BaSrW2O8 (I-4m2, #119) was studied in DFT (LDA) (remark: doubtful: it includes the strain energy of another functional's geometry), where its formation energy per atom equals -2.9 eV/atom.

Ba2ScAsS6 (Fm-3m, #225) was studied in DFT (PBEsol), where its formation energy per atom equals -1.3 eV/atom.

LiGaSSe (Cm, #8) was studied in optB88-vdW (remark: doubtful: it includes the strain energy of another functional's geometry), where its formation energy per atom equals -1.0 eV/atom.

KO3 (P2_1, #4) was studied in DFT (r2SCAN), where its formation energy per atom equals -0.6 eV/atom. In experiments on KO3 (I4/mcm), the formation enthalpy is -62.2 kcal/mol, or -0.674 eV/atom (298 K).

LiAuGe2 (P-6m2, #187) was studied in hybrid DFT (HSE06), where its formation energy per atom equals 0.4 eV/atom.

Within DFT (PBEsol), B4CO4 (I-4, #82) is found to have a formation energy per atom of -1.8 eV/atom.

WRu3O8 (Immm, #71) was studied in hybrid DFT (HSE06) (remark: doubtful: it includes the strain energy of another functional's geometry), where its formation energy per atom equals -1.3 eV/atom.

Sr2TiPbO6 (C2/m, #12) was studied in DFT (PBEsol), where its formation energy per atom equals -2.5 eV/atom.

CaMg5N4 (C2, #5) was studied in DFT (PBEsol), where its formation energy per atom equals -0.8 eV/atom.

PbCdSe2 (Pmc2_1, #26) was studied in OFR2, where its formation energy per atom equals -0.5 eV/atom.

Within DFT (LDA), ZrTaHf2 (Fm-3m, #225) is found to have a formation energy per atom of 0.1 eV/atom.

Within DFT (PBEsol), InGa6As5Sb2 (Imm2, #44) is found to have a formation energy per atom of -0.2 eV/atom.

Zr5NbN6 (P-6m2, #187) was studied in hybrid DFT (HSE06) (remark: doubtful: it includes the strain energy of another functional's geometry), where its formation energy per atom equals -1.7 eV/atom.

Ni2GaZn (P6_3/mmc, #194) was studied in DFT (PBEsol), where its formation energy per atom equals -0.3 eV/atom.

Cd2Be2SSe3 (Amm2, #38) was studied in r2SCAN+D3(BJ) (remark: doubtful: it includes the strain energy of another functional's geometry), where its formation energy per atom equals -0.8 eV/atom.

Within DFT (r2SCAN), LiNa2BN2 (I4/mmm) is found to have a formation energy per atom of -0.6 eV/atom.

Na2BiInSe4 (P2/m, #10) was studied in DFT (PBEsol), where its formation energy per atom equals -0.8 eV/atom.

Within DFT (PBEsol), In3PAsSb (P3m1, #156) is found to have a formation energy per atom of -0.1 eV/atom.

Within rev-vdW-DF2, SrAu2Al2 (I4/mmm) is found to have a formation energy per atom of -0.7 eV/atom.

Ca3SnTe4 (I-42m) was studied in PET-OMAD-S (machine-learned potential), where its formation energy per atom equals -1.0 eV/atom.

Within DFT (LDA), PbCd3S2Te2 (P3m1, #156) is found to have a formation energy per atom of -0.4 eV/atom.

Within DFT (LDA), Ba2SrW2O9 (R-3m, #166) is found to have a formation energy per atom of -3.2 eV/atom.

SrNi2Ge (P6_3/mmc, #194) was studied in DFT (r2SCAN), where its formation energy per atom equals -0.4 eV/atom.

LaAuAl (Imm2, #44) was studied in optB88-vdW (remark: doubtful: it includes the strain energy of another functional's geometry), where its formation energy per atom equals -0.8 eV/atom.

Within DFT (PBEsol), LaScPtSi2 (I-4m2, #119) is found to have a formation energy per atom of -1.0 eV/atom.

WAlO4 (C2/m) was studied in DFT (LDA) (remark: doubtful: it includes the strain energy of another functional's geometry), where its formation energy per atom equals -2.9 eV/atom.

Within DFT (PBEsol), Zr4PdAg (Cmmm, #65) is found to have a formation energy per atom of -0.3 eV/atom.

Ca3Sb2S4Te2 (R-3m, #166) was studied in SCAN+rVV10 (remark: doubtful: it includes the strain energy of another functional's geometry), where its formation energy per atom equals -1.4 eV/atom.

Na2HgSiS2Se2 (Fmm2, #42) was studied in PET-MAD-S 1.6+D3(BJ) (machine-learned potential), where its formation energy per atom equals -0.9 eV/atom.

Within r2SCAN+SOC, Tl2PBi (I-42d) is found to have a formation energy per atom of 0.2 eV/atom.

Within DFT (r2SCAN), Ti3C2 (P-3m1, #164) is found to have a formation energy per atom of -0.9 eV/atom.

Cs2GeCl5I (I4mm, #107) was studied in DFT (r2SCAN), where its formation energy per atom equals -1.6 eV/atom.